Calculated properties

With DFT (r2SCAN), we obtain for the (0001) surface of Ru3Co2Ni2 (space group R-3m) (14.3 Å film) a WF of 4.65 eV.
With hybrid DFT (HSE06), we obtain for an antimony-on-copper substitution in Pt$_{2}$CuAl (space group P4/mmm) (1 of 8 replaced) (remark: doubtful: it includes the strain energy of another functional's geometry) a substitutional energy of 1.14 eV.
Calculations on In4Ga2As3Sb3 (space group Pm) with DFT-LDA yield a mean density of states in a window of roughly ±0.4 eV centred on E$_{F}$ of 0.081 states/eV per atom.
With rev-vdW-DF2, we obtain for a (100)-oriented Be$_{4}$B surface (space group P4/nmm) (10.0 Å thick) a WF of 4.95 eV.
Calculations on a (110)-oriented CrMn$_{2}$Ga surface (space group P4/mmm) (4.0 Å thick) with DFT (r2SCAN) yield a mean density of states in a window of roughly ±0.2 eV centred on E$_{F}$ of 0.661 states/eV per atom, a spin polarisation near the Fermi level of -26.97 % and a largest local magnetic moment (spin contribution) of 4.139 Bohr magnetons.
With hybrid DFT (HSE06), we obtain for a (110)-oriented Y$_{2}$CuGa surface (space group Fm$\bar{3}$m) (9.9 Å thick) (remark: doubtful: it includes the strain energy of another functional's geometry) a surface formation energy of 1.17 J/m2.
With hybrid DFT (HSE06), we obtain for a neutral francium-site vacancy in FrRb$_{2}$Ag$_{3}$Sb$_{2}$ (space group R$\bar{3}$m) (periodic cell with 32 atoms) a computed largest spacing between adjacent energy levels near the Fermi level of 1.741 eV, a computed HOMO-LUMO gap of 0.000 eV and a largest local magnetic moment (spin contribution) of 0.059 Bohr magnetons.
With DFT (PBEsol), we obtain for β-TiCu$_{3}$ a mean density of states in a window of roughly ±0.4 eV centred on E$_{F}$ of 0.581 states/eV per atom.